Simulation summary

Compound, Space group, System, Functional, Valence band maximum below the vacuum level [eV]
TiP2O6F2, P-3m1, "sheet, 3 layers", HSE06+D3, 9.06